Compound; System; Method; Remark; PL FWHM (0 K, electron capture, initial charge +1) [eV]
baddeleyite-type hafnium dioxide; Au substituting for Hf (AuHf), total magnetic moment 0 μB for q = +1 and 1 μB for q = 0, metastable configuration at q = 0; HSE06; "one charge is never the lowest (negative U); such values missed their lab check"; 0.62